Simulation summary

| Formula | Case | Theory | Remark | Result |
|---|---|---|---|---|
| reaction (CH3)2NNH2* → N(CH3)2* + NH2* on Ru(0001) precovered with 2.9 tmm per nm² | 1.02 nm² cell, tmm: trimethylenemethane | RPBE//rev-vdW-DF2 | any barrier to entering the layer is left out | ETS − E(gas-phase reactant) 2.12 eV |
| the reaction (CH3)3CNH2* → CH3C(CH2)(CH3)NH2* + H* on Ir(111) precovered with 2.9 PF3 per nm² | 1.03 nm² cell | optB88-vdW//rev-vdW-DF2 | the same calculation in rev-vdW-DF2 missed its lab check on clean surfaces' barriers; any barrier to entering the layer is left out | ETS − E(gas-phase reactant) -0.88 eV |
| reaction Ni(iPr-amd)2* → Ni(iPr-amd)* + iPr-amd* on Ni/Si-terminated NiSi(111) precovered with 3.9 Cl per nm² | 1.54 nm² cell, iPr-amd: N,N'-diisopropylacetamidinate | rev-vdW-DF2 | this method missed its lab check on clean surfaces' barriers; the saddle has no imaginary mode on a rigid slab; the layer rearranges into a higher form than its reference, and a lower one may exist; the search may have missed a lower arrangement of the layer | ETS − E(gas-phase reactant) -1.91 eV |
| reaction Rh(cod)(Cp)* → Rh(Cp)* + cod* on Rh(111) precovered with 10.2 H per nm² | 1.57 nm² cell, cod: 1,5-cyclooctadiene | r²SCAN+rVV10//rev-vdW-DF2 | the same calculation in rev-vdW-DF2 missed its lab check on clean surfaces' barriers; any barrier to entering the layer is left out; DFT didn't follow the whole path; the slab's lower magnetic state isn't used | ETS − E(gas-phase reactant) -0.06 eV |
| decomposition of MoO2Br2* to MoO2Br* + Br* over silicon-terminated tetragonal MoSi2(112) with preadsorbed hydrogen (7.3 atoms/nm²) | 1.24 nm² cell | r²SCAN+rVV10//rev-vdW-DF2 | the same calculation in rev-vdW-DF2 missed its lab check on clean surfaces' barriers; the saddle has no imaginary mode on a rigid slab; the surface itself rearranges; the layer rearranges into a higher form than its reference, and a lower one may exist | ETS − E(gas-phase reactant) -2.38 eV; ΔΔE_TS (covered − clean, each vs. gas phase) 1.04 eV |
| the reaction (CH3)3CNH2* → CH3C(CH2)(CH3)NH2* + H* on Mo(110) precovered with 2.7 CH2CHCH2 per nm² | 1.12 nm² cell | rev-vdW-DF2 | this method missed its lab check on clean surfaces' barriers; any barrier to entering the layer is left out | ETS − E(gas-phase reactant) -0.27 eV |
| SiH3Cl* dissociation into SiH3* and Cl* on Si-terminated Mo3Si(110) with 17.0 preadsorbed O atoms per nm² | 1.35 nm² cell | r²SCAN+rVV10//rev-vdW-DF2 | the same calculation in rev-vdW-DF2 missed its lab check on clean surfaces' barriers; the layer has a lower arrangement that the search missed; the barrier may be too high, as the path starts above the reactants' lowest state; the surface itself rearranges; counts from the reactant's rearranged layer; the top may be too high, as its layer is in a higher form than the reactant's; the search may have missed a lower arrangement of the layer; may include a further rebuilding of the surface | ETS − E(gas-phase reactant) 2.65 eV |
| reaction TiCpCl3* → TiCpCl2* + Cl* on Si-terminated C54-TiSi2(111) precovered with 17.6 Ti per nm² | 1.36 nm² cell | RPBE//rev-vdW-DF2 | - | ETS − E(gas-phase reactant) -2.43 eV |
| SiH3Cl* → SiH2Cl* + H* step on Si-terminated TaSi2(10-12) at a N(CH3)2 precoverage of 3.9 nm⁻² | 1.53 nm² cell | r²SCAN+rVV10//rev-vdW-DF2 | the same calculation in rev-vdW-DF2 missed its lab check on clean surfaces' barriers; the saddle has no imaginary mode on a rigid slab; the layer rearranges into a higher form than its reference, and a lower one may exist; any barrier to entering the layer is left out | ETS − E(gas-phase reactant) -0.14 eV |
| the reaction Co(CO)4* → Co(CO)3* + CO* on Co/Si-terminated CoSi(100) precovered with 3.4 CO per nm² | 1.17 nm² cell | rev-vdW-DF2 | this method missed its lab check on clean surfaces' barriers; only an estimate, as no saddle converged | ETS − E(gas-phase reactant) -2.63 eV |
| reaction Co(tmeda)Cl2* → Co(CH3N(CH3)CH2CHN(CH3)CH3)Cl2* + H* on Si-terminated CoSi2(111) precovered with 8.1 Cl per nm² | 1.49 nm² cell, tmeda: tetramethylethylenediamine | rev-vdW-DF2 | this method missed its lab check on clean surfaces' barriers; the barrier may be far too high, as the path may not begin at the reactant's lowest pose; the surface itself rearranges | ETS − E(gas-phase reactant) 1.38 eV |
| the reaction RhCl3* → RhCl2* + Cl* on Si-terminated MnP-type RhSi(011) (axes b < a < c) precovered with 8.2 I per nm² | 1.58 nm² cell | r²SCAN+rVV10//rev-vdW-DF2 | the same calculation in rev-vdW-DF2 missed its lab check on clean surfaces' barriers; the saddle has no imaginary mode on a rigid slab | ETS − E(gas-phase reactant) -1.82 eV; ΔΔE_TS (covered − clean, each vs. gas phase) 2.69 eV |